Computed values

compound & space group & method & N(E) within ~0.4 eV of E$_{F}$ [states/eV per atom] \\
\hline
calcium lanthanum selenide (Ca$_{2}$LaSe$_{3}$) & P-3m1 & DFT-r2SCAN & 0.292 \\